[r2SCAN meta-GGA] low-density amorphous InGaZnO4 (5.24 g/cm³), O atom (bonded to 2 In and 2 Ga; 2.92 Å from the defect) at an O vacancy holding one H (charge -1; as H on metal; the missing O was bonded to 2 In and 2 Zn; nearest metals Zn at 2.1 Å, In at 2.2 Å, In at 2.3 Å, Zn at 2.3 Å and Ga at 3.4 Å) (remark: such values missed their lab check; a learned potential made the glass; it may ionize in a larger cell; metals trap two of the electrons, and in HSE06 such forms are almost never as stable as charge +1; the sign means little, as η is near 1): ¹⁷O NMR quadrupolar coupling parameter C_Q = 2.59 MHz, asymmetry parameter η of the electric field gradient tensor = 0.99